DFT results

[HSE06] Ag3CuSc4O8 (No. 166): mixing enthalpy with respect to R-3m ScCuO2 and R-3m ScAgO2 = 11.21 meV per atom